Computed values

## Al$_5$Y$_3$O$_{12}$ garnet, Cl-for-O substitution, using elemental reference phases for the atomic chemical potentials
rev-vdW-DF2 with HSE06 band edges results
remark: not converged with the cell's size; not checked against measurements
formation energy with Fermi level in mid gap: 3.80 eV
most stable charge with Fermi level in mid gap: 1 e

## CuAu-I Ga$_{0.5}$Al$_{0.5}$As, Si-for-Al substitution, ordered alloy, chemical potentials referenced to the elemental phases
rev-vdW-DF2 with HSE06 band edges results
remark: not checked against measurements
formation energy with Fermi level in mid gap: 1.20 eV
most stable charge with Fermi level in mid gap: 1 e

## rhombohedral AlLaO$_3$ (R$\bar{3}$c), Pt interstitial, using elemental reference phases for the atomic chemical potentials
r²SCAN with HSE06 band edges results
remark: a lower state may be missing; not checked against measurements
formation energy with Fermi level in mid gap: 7.32 eV
most stable charge with Fermi level in mid gap: 2 e

## rhombohedral GeTe, Sn-for-Te substitution, using elemental reference phases for the atomic chemical potentials
rev-vdW-DF2 with HSE06 band edges results
remark: not checked against measurements
formation energy with Fermi level in mid gap: 0.77 eV
most stable charge with Fermi level in mid gap: -2 e

## ferroelectric NbLiO$_3$, Ge-for-Li substitution, using elemental reference phases for the atomic chemical potentials
HSE06 results
remark: not checked against measurements
formation energy with Fermi level in mid gap: 0.13 eV
most stable charge with Fermi level in mid gap: 3 e
formation energy with Fermi level at valence band top (charge +3): -7.72 eV
formation energy with Fermi level at valence band top (charge +1): 0.52 eV

## monoclinic ZrO$_2$, Gd-for-Zr substitution, using elemental reference phases for the atomic chemical potentials
r²SCAN with HSE06 band edges results
remark: the guest's 4f shell is frozen; not checked against measurements
formation energy with Fermi level in mid gap: 1.32 eV
most stable charge with Fermi level in mid gap: -1 e

## cubic BAs (F$\bar{4}$3m), Ta-for-B substitution, using elemental reference phases for the atomic chemical potentials
r²SCAN with HSE06 band edges results
remark: not checked against measurements
formation energy with Fermi level in mid gap: 5.03 eV
most stable charge with Fermi level in mid gap: 0.00 e

## 2H-WS$_2$, Ni-for-W substitution, using elemental reference phases for the atomic chemical potentials
HSE06 results
remark: a lower state may be missing; a hybrid suits this metal reservoir poorly; not checked against measurements
formation energy with Fermi level in mid gap: 4.45 eV
most stable charge with Fermi level in mid gap: -1 e
formation energy with Fermi level at valence band top (charge -1): 5.24 eV
formation energy with Fermi level at valence band top (charge -2): 6.55 eV

## diamond (C), substitutional Y, using elemental reference phases for the atomic chemical potentials
HSE06 results
remark: not converged with the cell's size; a hybrid suits this metal reservoir poorly; not checked against measurements
formation energy with Fermi level in mid gap: 16.34 eV
most stable charge with Fermi level in mid gap: -1 e
formation energy with Fermi level at valence band top (charge +2): 15.53 eV
formation energy with Fermi level at valence band top (charge +1): 15.62 eV
formation energy with Fermi level at valence band top (charge 0): 16.63 eV
formation energy with Fermi level at valence band top (charge -1): 18.99 eV

## 2H-WSe$_2$ (P6$_3$/mmc), Rh-for-W substitution, using elemental reference phases for the atomic chemical potentials
r²SCAN+rVV10 with HSE06 band edges results
remark: not checked against measurements
formation energy with Fermi level in mid gap: 2.85 eV
most stable charge with Fermi level in mid gap: 0.00 e

## hexagonal BN, Se-for-N substitution, using elemental reference phases for the atomic chemical potentials
r²SCAN+rVV10 with HSE06 band edges results
remark: not converged with the cell's size; not checked against measurements
formation energy with Fermi level in mid gap: 6.36 eV
most stable charge with Fermi level in mid gap: 1 e

## GaN, vanadium-for-Ga substitution, using elemental reference phases for the atomic chemical potentials
HSE06 results
remark: a hybrid suits this metal reservoir poorly; not checked against measurements
formation energy with Fermi level in mid gap: -0.79 eV
most stable charge with Fermi level in mid gap: 1 e
formation energy with Fermi level at valence band top (charge +2): -3.40 eV
formation energy with Fermi level at valence band top (charge +1): -2.40 eV
formation energy with Fermi level at valence band top (charge 0): -0.69 eV

## ZnTe, W-for-Zn substitution, at the chemical-potential limit giving the lowest formation energy, Δμ(W) = 0 eV, Δμ(Zn) = -0.9 eV (elemental references)
r²SCAN+rVV10 with HSE06 band edges results
remark: not checked against measurements
formation energy with Fermi level in mid gap: 3.79 eV

## Te-I, Si interstitial, using elemental reference phases for the atomic chemical potentials
HSE06 results
remark: an unsure finite-size correction; a lower state may be missing; not checked against measurements
formation energy with Fermi level in mid gap: 2.01 eV
most stable charge with Fermi level in mid gap: 0.00 e
formation energy with Fermi level at valence band top (charge +2): 1.65 eV
formation energy with Fermi level at valence band top (charge +1): 1.79 eV
formation energy with Fermi level at valence band top (charge 0): 2.01 eV
formation energy with Fermi level at valence band top (charge -2): 3.36 eV

## wurtzite BeO (P63mc), interstitial Ni, with the pure elements as reservoirs
rev-vdW-DF2 with HSE06 band edges results
remark: a lower state may be missing; not checked against measurements
formation energy with Fermi level in mid gap: 8.62 eV
most stable charge with Fermi level in mid gap: 0.00 e

## ordered In$_{0.125}$Al$_{0.875}$N (Cm), B-for-Al substitution, ordered alloy, 4-fold N-coordinated 4b site, mean host bond length 1.89 Å, pure-element chemical potentials
HSE06 results
remark: not checked against measurements
formation energy with Fermi level in mid gap: 2.49 eV
most stable charge with Fermi level in mid gap: 0.00 e
formation energy with Fermi level at valence band top (charge +1): 1.66 eV
formation energy with Fermi level at valence band top (charge 0): 2.49 eV

## tetragonal TiBaO$_3$, Mg-for-Ti substitution, using elemental reference phases for the atomic chemical potentials
HSE06 results
remark: the perfect host is probably unstable at 0 K; a hybrid suits this metal reservoir poorly; not checked against measurements
formation energy with Fermi level in mid gap: 3.76 eV
most stable charge with Fermi level in mid gap: -2 e
formation energy with Fermi level at valence band top (charge +1): 5.68 eV
formation energy with Fermi level at valence band top (charge -2): 7.13 eV

## alpha-Si3N4 (P31c), Y on Si's site, on the 6c site with 4 N neighbours at a mean 1.74 Å, with the pure elements as reservoirs
rev-vdW-DF2 with HSE06 band edges results
remark: not converged with the cell's size; not checked against measurements
formation energy with Fermi level in mid gap: 1.48 eV
most stable charge with Fermi level in mid gap: -1 e

## ordered Hf$_{0.5}$Zr$_{0.5}$O$_2$ (Cmmm), Mg-for-Hf substitution, using elemental reference phases for the atomic chemical potentials
r²SCAN with HSE06 band edges results
remark: not checked against measurements
formation energy with Fermi level in mid gap: 4.15 eV
most stable charge with Fermi level in mid gap: -2 e

## wurtzite ZnO (P63mc), interstitial Li, with the pure elements as reservoirs
rev-vdW-DF2 with HSE06 band edges results
remark: a lower state may be missing; not checked against measurements
formation energy with Fermi level in mid gap: -1.65 eV
most stable charge with Fermi level in mid gap: 1 e

## cubic CdS (F$\bar{4}$3m), P-for-S substitution, using elemental reference phases for the atomic chemical potentials
rev-vdW-DF2 with HSE06 band edges results
remark: not checked against measurements
formation energy with Fermi level in mid gap: 2.34 eV
most stable charge with Fermi level in mid gap: -1 e

## ceria (CeO$_2$), Ge-for-Ce substitution, using elemental reference phases for the atomic chemical potentials
r²SCAN with HSE06 band edges results
remark: not checked against measurements
formation energy with Fermi level in mid gap: 7.67 eV
most stable charge with Fermi level in mid gap: 0.00 e

## ordered Ga$_{0.125}$Al$_{0.875}$N (Cm), Cl interstitial, ordered alloy, chemical potentials referenced to the elemental phases
rev-vdW-DF2 with HSE06 band edges results
remark: a lower state may be missing; not checked against measurements
formation energy with Fermi level in mid gap: 6.59 eV
most stable charge with Fermi level in mid gap: 1 e

## zincblende Ge$_{0.5}$Si$_{0.5}$, K interstitial, using elemental reference phases for the atomic chemical potentials
rev-vdW-DF2 with HSE06 band edges results
remark: a lower state may be missing; not checked against measurements
formation energy with Fermi level in mid gap: 3.58 eV
most stable charge with Fermi level in mid gap: 1 e

## rutile SnO2 (P42/mnm), As on Sn's site, with the pure elements as reservoirs
HSE06 results
remark: not checked against measurements
formation energy with Fermi level in mid gap: 1.38 eV
most stable charge with Fermi level in mid gap: 1 e
formation energy with Fermi level at valence band top (charge +1): -0.05 eV

## Si2ON2 (Cmc21), P on O's site, with the pure elements as reservoirs
r²SCAN with HSE06 band edges results
remark: not converged with the cell's size; not checked against measurements
formation energy with Fermi level in mid gap: 6.71 eV
most stable charge with Fermi level in mid gap: -1 e

## c-In$_2$O$_3$, S-for-O substitution, using elemental reference phases for the atomic chemical potentials
r²SCAN with HSE06 band edges results
remark: not checked against measurements
formation energy with Fermi level in mid gap: 2.94 eV
most stable charge with Fermi level in mid gap: 2 e

## monoclinic HfO$_2$, Si interstitial, using elemental reference phases for the atomic chemical potentials
rev-vdW-DF2 with HSE06 band edges results
remark: a lower state may be missing; an unsure finite-size correction; not checked against measurements
formation energy with Fermi level in mid gap: 1.66 eV
most stable charge with Fermi level in mid gap: 4 e

## ordered InAs$_{0.25}$P$_{0.75}$ (P$\bar{4}$3m), Si-for-P substitution, ordered alloy, chemical potentials referenced to the elemental phases
HSE06 results
remark: not checked against measurements
formation energy with Fermi level in mid gap: 1.78 eV
most stable charge with Fermi level in mid gap: -1 e
formation energy with Fermi level at valence band top (charge -1): 2.36 eV

## wurtzite CdSe (P63mc), interstitial Si, with the pure elements as reservoirs
rev-vdW-DF2 with HSE06 band edges results
remark: a lower state may be missing; not checked against measurements
formation energy with Fermi level in mid gap: 1.74 eV
most stable charge with Fermi level in mid gap: 2 e

## B-Ta$_2$O$_5$ (C2/c), Cl-for-O substitution, 2-fold Ta-coordinated 4e site, d$_{avg}$ = 1.91 Å, each μ fixed at its elemental-phase value
rev-vdW-DF2 with HSE06 band edges results
remark: not converged with the cell's size; not checked against measurements
formation energy with Fermi level in mid gap: 1.97 eV
most stable charge with Fermi level in mid gap: 1 e

## Ge, Ar interstitial, using elemental reference phases for the atomic chemical potentials
HSE06 results
remark: an unsure finite-size correction; a lower state may be missing; not checked against measurements
formation energy with Fermi level in mid gap: 5.26 eV
most stable charge with Fermi level in mid gap: 0.00 e
formation energy with Fermi level at valence band top (charge 0): 5.26 eV